With DFT-HSE06, we obtain for holes in HoAuGe (space group P63mc) a S at carrier concentration 1e+18 cm⁻³ and T = 300 K of -23 μV K⁻¹, a S at carrier concentration 1e+19 cm⁻³ and T = 300 K of -22 μV K⁻¹ and a S at carrier concentration 1e+20 cm⁻³ and T = 300 K of -8 μV K⁻¹.

With r2SCAN + SOC, we obtain for holes in KAsO2 (space group Pbcm) (remark: The holes are so heavy that they may hop rather than move in bands, which the calculation assumes) a S at carrier concentration 1e+18 cm⁻³ and T = 300 K of 790 μV K⁻¹, a S at carrier concentration 1e+19 cm⁻³ and T = 300 K of 592 μV K⁻¹, a S at carrier concentration 1e+20 cm⁻³ and T = 300 K of 395 μV K⁻¹ and a S at carrier concentration 1e+21 cm⁻³ and T = 300 K of 203 μV K⁻¹.

Calculations on p-type carriers in Y6Ca2BaO12 (space group P-6) with HSE06 + SOC (remark: The holes are so heavy that they may hop rather than move in bands, which the calculation assumes) yield a S at carrier concentration 1e+18 cm⁻³ and T = 300 K of 744 μV K⁻¹, a S at carrier concentration 1e+19 cm⁻³ and T = 300 K of 546 μV K⁻¹, a S at carrier concentration 1e+20 cm⁻³ and T = 300 K of 350 μV K⁻¹ and a S at carrier concentration 1e+21 cm⁻³ and T = 300 K of 165 μV K⁻¹.

With HSE06 + SOC, we obtain for electrons in Na3AlAs2 (space group Ibam) a S at carrier concentration 1e+18 cm⁻³ and T = 300 K of -265 μV K⁻¹, a S at carrier concentration 1e+19 cm⁻³ and T = 300 K of -102 μV K⁻¹ and a S at carrier concentration 1e+20 cm⁻³ and T = 300 K of -64 μV K⁻¹.

Calculations on electrons as charge carriers in phenakite-type MoLi2O4 with HSE06 + SOC (remark: The electrons are so heavy that they may hop rather than move in bands, which the calculation assumes) yield a S at carrier concentration 1e+18 cm⁻³ and T = 300 K of -755 μV K⁻¹, a S at carrier concentration 1e+19 cm⁻³ and T = 300 K of -557 μV K⁻¹, a S at carrier concentration 1e+20 cm⁻³ and T = 300 K of -359 μV K⁻¹ and a S at carrier concentration 1e+21 cm⁻³ and T = 300 K of -167 μV K⁻¹.

Calculations on electrons as charge carriers in KSbB2O6 (space group Cc) with r2SCAN + SOC yield a S at carrier concentration 1e+18 cm⁻³ and T = 300 K of -437 μV K⁻¹, a S at carrier concentration 1e+19 cm⁻³ and T = 300 K of -244 μV K⁻¹, a S at carrier concentration 1e+20 cm⁻³ and T = 300 K of -87 μV K⁻¹ and a S at carrier concentration 1e+21 cm⁻³ and T = 300 K of -22 μV K⁻¹.

With r2SCAN + SOC, we obtain for p-type carriers in Nb2Sr3O8 (space group R-3m) a S at carrier concentration 1e+18 cm⁻³ and T = 300 K of 766 μV K⁻¹, a S at carrier concentration 1e+19 cm⁻³ and T = 300 K of 568 μV K⁻¹, a S at carrier concentration 1e+20 cm⁻³ and T = 300 K of 370 μV K⁻¹ and a S at carrier concentration 1e+21 cm⁻³ and T = 300 K of 177 μV K⁻¹.

Calculations on electrons as charge carriers in InCu4Sc (space group F-43m) with HSE06 + SOC yield a S at carrier concentration 1e+18 cm⁻³ and T = 300 K of 20 μV K⁻¹, a S at carrier concentration 1e+19 cm⁻³ and T = 300 K of 19 μV K⁻¹, a S at carrier concentration 1e+20 cm⁻³ and T = 300 K of 5 μV K⁻¹ and a S at carrier concentration 1e+21 cm⁻³ and T = 300 K of -14 μV K⁻¹.

Calculations on p-type carriers in Li2P2S6 (space group C2/m) with HSE06 + SOC yield a S at carrier concentration 1e+18 cm⁻³ and T = 300 K of 559 μV K⁻¹, a S at carrier concentration 1e+19 cm⁻³ and T = 300 K of 364 μV K⁻¹, a S at carrier concentration 1e+20 cm⁻³ and T = 300 K of 194 μV K⁻¹ and a S at carrier concentration 1e+21 cm⁻³ and T = 300 K of 86 μV K⁻¹.

Calculations on p-type carriers in RhScMgO4 (space group Imma) with HSE06 + SOC yield a S at carrier concentration 1e+18 cm⁻³ and T = 300 K of 563 μV K⁻¹, a S at carrier concentration 1e+19 cm⁻³ and T = 300 K of 366 μV K⁻¹, a S at carrier concentration 1e+20 cm⁻³ and T = 300 K of 180 μV K⁻¹ and a S at carrier concentration 1e+21 cm⁻³ and T = 300 K of 62 μV K⁻¹.

Calculations on electrons in Cu2CdGeSe2S2 (space group C2) with r2SCAN + SOC (remark: The undoped crystal's own electrons and holes change the coefficient by 10 μV/K or more up to 10¹⁸ per cm³ at 600 K and up to 10¹⁹ at 900 K, and the second set's often at heavier doping and lower temperature too. Those values hang on the gap, and on giving electrons and holes the same relaxation time. r2SCAN usually makes a gap too narrow. HSE06 gives these bands a gap of 1.18 eV) yield a S at carrier concentration 1e+18 cm⁻³ and T = 300 K of -200 μV K⁻¹, a S at carrier concentration 1e+19 cm⁻³ and T = 300 K of -70 μV K⁻¹ and a S at carrier concentration 1e+20 cm⁻³ and T = 300 K of -30 μV K⁻¹.

Calculations on p-type carriers in AlCdCuTe3 (space group Cm) with r2SCAN + SOC (remark: The undoped crystal's own electrons and holes change the coefficient by 10 μV/K or more up to 10¹⁸ per cm³ at 900 K, and the second set's often at heavier doping and lower temperature too. Those values hang on the gap, and on giving electrons and holes the same relaxation time. r2SCAN usually makes a gap too narrow. HSE06 gives these bands a gap of 1.36 eV) yield a S at carrier concentration 1e+18 cm⁻³ and T = 300 K of 426 μV K⁻¹, a S at carrier concentration 1e+19 cm⁻³ and T = 300 K of 241 μV K⁻¹, a S at carrier concentration 1e+20 cm⁻³ and T = 300 K of 110 μV K⁻¹ and a S at carrier concentration 1e+21 cm⁻³ and T = 300 K of 29 μV K⁻¹.